When a complex of a substitutional vanadium impurity at the Si site and a substitutional S impurity at the C site in 4H-SiC (lowest-energy structure taken separately for each charge) is calculated with DD-r2SCAN (remark: not checked against measurements), the lowest principal value of the elastic dipole (positive if it expands the crystal) (charge +1, Fermi level at the valence band top) is 7.7 eV, the middle principal value of the elastic dipole (positive if it expands the crystal) (charge +1, Fermi level at the valence band top) is 25.2 eV and the highest principal value of the elastic dipole (positive if it expands the crystal) (charge +1, Fermi level at the valence band top) is 25.2 eV.
When a Na–Ga defect pair (Naᵢ–Ga_{Si}) in quartz (SiO₂) [P3₂21] (lowest-energy structure taken separately for each charge) is calculated with hybrid DFT (HSE06) (remark: the supercell may bias an open shell's anisotropy; not checked against measurements), the lowest principal value of the elastic dipole (positive if it expands the crystal) (charge +1, Fermi level at the valence band top) is -2.2 eV, the middle principal value of the elastic dipole (positive if it expands the crystal) (charge +1, Fermi level at the valence band top) is 4.2 eV and the highest principal value of the elastic dipole (positive if it expands the crystal) (charge +1, Fermi level at the valence band top) is 10.3 eV.
We ran DFT (r2SCAN) on a vacancy–Be defect pair (V_{Mg}–Be_{Mg}) in rock-salt MgO (in the most stable geometry along its diffusion pathway) (remark: a rival form or path lies close; not checked against measurements) and found that its lowest principal value of the elastic dipole (positive if it expands the crystal) (charge -2, Fermi level at the valence band top) is -0.9 eV, its middle principal value of the elastic dipole (positive if it expands the crystal) (charge -2, Fermi level at the valence band top) is 0.5 eV and its highest principal value of the elastic dipole (positive if it expands the crystal) (charge -2, Fermi level at the valence band top) is 5.7 eV.
We ran HSEsol on a substitutional In impurity at the Al site (In_{Al}) in α-Al₂O₃ [R3̄c] (lowest-energy structure taken separately for each charge) (remark: not checked against measurements) and found that its lowest principal value of the elastic dipole (positive if it expands the crystal) (charge 0) is 13.6 eV, its middle principal value of the elastic dipole (positive if it expands the crystal) (charge 0) is 17.7 eV and its highest principal value of the elastic dipole (positive if it expands the crystal) (charge 0) is 17.7 eV.
When an O–Si defect pair (Oᵢ–Si_{Y}) in cubic Y₂O₃ [Ia3̄] (lowest-energy structure taken separately for each charge) is calculated with DD-r2SCAN (remark: not checked against measurements), the lowest principal value of the elastic dipole (positive if it expands the crystal) (charge +1, Fermi level at the valence band top) is -8.1 eV, the middle principal value of the elastic dipole (positive if it expands the crystal) (charge +1, Fermi level at the valence band top) is -3.8 eV and the highest principal value of the elastic dipole (positive if it expands the crystal) (charge +1, Fermi level at the valence band top) is 0.3 eV.
When a Li–Zn defect pair (Liᵢ–Zn_{Ga}) in zinc-blende GaAs (lowest-energy structure taken separately for each charge) is calculated with DFT (r2SCAN), the lowest principal value of the elastic dipole (positive if it expands the crystal) (charge 0) is 2.9 eV, the middle principal value of the elastic dipole (positive if it expands the crystal) (charge 0) is 3.0 eV and the highest principal value of the elastic dipole (positive if it expands the crystal) (charge 0) is 3.2 eV.
When C on O's site next to Sc on Hf's site in monoclinic HfO2 [P21/c] (in its lowest form at each charge) is calculated with DFT (r2SCAN) (remark: the supercell may bias an open shell's anisotropy; not checked against measurements), the lowest principal value of the elastic dipole (positive if it expands the crystal) (charge +2, Fermi level at the valence band top) is -7.8 eV, the middle principal value of the elastic dipole (positive if it expands the crystal) (charge +2, Fermi level at the valence band top) is 0.5 eV and the highest principal value of the elastic dipole (positive if it expands the crystal) (charge +2, Fermi level at the valence band top) is 3.1 eV.
We ran hybrid DFT (HSE06) on a H–Al defect pair (Hᵢ–Al_{Zn}) in cubic ZnTe [F4̄3m] (lowest-energy structure taken separately for each charge) (remark: the pair may not be bound; not checked against measurements) and found that its lowest principal value of the elastic dipole (positive if it expands the crystal) (charge +2, Fermi level at the valence band top) is 7.4 eV, its middle principal value of the elastic dipole (positive if it expands the crystal) (charge +2, Fermi level at the valence band top) is 7.6 eV and its highest principal value of the elastic dipole (positive if it expands the crystal) (charge +2, Fermi level at the valence band top) is 9.8 eV.
When a Zr–Ca defect pair (Zr_{Ga}–Ca_{Ga}) in β-Ga₂O₃ (lowest-energy structure taken separately for each charge) is calculated with DD-r2SCAN (remark: not checked against measurements), the lowest principal value of the elastic dipole (positive if it expands the crystal) (charge 0) is 23.4 eV, the middle principal value of the elastic dipole (positive if it expands the crystal) (charge 0) is 26.0 eV and the highest principal value of the elastic dipole (positive if it expands the crystal) (charge 0) is 29.0 eV.
We ran DFT-PBEsol on a vacancy–Li defect pair (V_{Be}–Li_{Be}) in wurtzite BeO [P6₃mc] (in the most stable geometry along its diffusion pathway) (remark: the pair may not be bound; a rival form or path lies close; not checked against measurements) and found that its lowest principal value of the elastic dipole (positive if it expands the crystal) (charge -3, Fermi level at the valence band top) is 0.8 eV, its middle principal value of the elastic dipole (positive if it expands the crystal) (charge -3, Fermi level at the valence band top) is 22.7 eV and its highest principal value of the elastic dipole (positive if it expands the crystal) (charge -3, Fermi level at the valence band top) is 23.5 eV.
We ran hybrid DFT (HSE06) on a N–Ga defect pair (N_{O}–Ga_{Ge}) in argutite (GeO₂) (lowest-energy structure taken separately for each charge) (remark: depends on the cell's size; not checked against measurements) and found that its lowest principal value of the elastic dipole (positive if it expands the crystal) (charge +4, Fermi level at the valence band top) is 18.8 eV, its middle principal value of the elastic dipole (positive if it expands the crystal) (charge +4, Fermi level at the valence band top) is 25.3 eV and its highest principal value of the elastic dipole (positive if it expands the crystal) (charge +4, Fermi level at the valence band top) is 37.6 eV.
When Cd on Ga's site next to O on P's site in zinc-blende GaP [F-43m] (in its lowest form at each charge) is calculated with hybrid DFT (HSE06) (remark: not checked against measurements), the lowest principal value of the elastic dipole (positive if it expands the crystal) (charge -2, Fermi level at the valence band top) is -7.8 eV, the middle principal value of the elastic dipole (positive if it expands the crystal) (charge -2, Fermi level at the valence band top) is -5.3 eV and the highest principal value of the elastic dipole (positive if it expands the crystal) (charge -2, Fermi level at the valence band top) is 5.8 eV.
We ran hybrid DFT (HSE06) on Be on Al's site next to S on N's site in wurtzite AlN [P63mc] (in its lowest form at each charge) (remark: not checked against measurements) and found that its lowest principal value of the elastic dipole (positive if it expands the crystal) (charge 0) is 7.8 eV, its middle principal value of the elastic dipole (positive if it expands the crystal) (charge 0) is 7.8 eV and its highest principal value of the elastic dipole (positive if it expands the crystal) (charge 0) is 11.0 eV.
We ran DFT (r2SCAN) on La on Zr's site next to Y on Zr's site in HfZrO4 [Pc] (an ordered alloy, in its lowest form at each charge) (remark: the pair may not be bound; not checked against measurements) and found that its lowest principal value of the elastic dipole (positive if it expands the crystal) (charge -2, Fermi level at the valence band top) is 19.8 eV, its middle principal value of the elastic dipole (positive if it expands the crystal) (charge -2, Fermi level at the valence band top) is 31.9 eV and its highest principal value of the elastic dipole (positive if it expands the crystal) (charge -2, Fermi level at the valence band top) is 34.7 eV.
We ran DD-r2SCAN on Be on In's site next to O on P's site in zinc-blende InP [F-43m] (in its lowest form at each charge) and found that its lowest principal value of the elastic dipole (positive if it expands the crystal) (charge +2, Fermi level at the valence band top) is 4.1 eV, its middle principal value of the elastic dipole (positive if it expands the crystal) (charge +2, Fermi level at the valence band top) is 5.9 eV and its highest principal value of the elastic dipole (positive if it expands the crystal) (charge +2, Fermi level at the valence band top) is 10.5 eV.
We ran hybrid DFT (HSE06) on interstitial Mn in rhombohedral LaAlO3 [R-3c] (in the lowest form on its migration path) (remark: rough, as the host's stress is far from linear; a rival form or path lies close; the supercell may bias an open shell's anisotropy; not checked against measurements) and found that its lowest principal value of the elastic dipole (positive if it expands the crystal) (charge +2, Fermi level at the valence band top) is 14.8 eV, its middle principal value of the elastic dipole (positive if it expands the crystal) (charge +2, Fermi level at the valence band top) is 18.4 eV and its highest principal value of the elastic dipole (positive if it expands the crystal) (charge +2, Fermi level at the valence band top) is 36.6 eV.